DFT results

adsorbed MoP on β-phase Mo$_{2}$N(001) with a mixed Mo–N termination
functional: rev-vdW-DF2
shortest bond from adsorbate Mo to surface N: 1.98 Å
shortest bond from adsorbate Mo to surface Mo: 2.31 Å
shortest bond from adsorbate P to surface Mo: 2.53 Å
Mo-P bond length within the adsorbate: 2.41 Å